Calculated properties

Crystal & Symmetry & Method & Volume [Å³/atom] \\
\hline
CaAu2GeS2Se2 & C2 & r2SCAN meta-GGA & 26 \\
AuAlS2 & P2/c & PET-OMAD-S (machine-learned potential) & 18 \\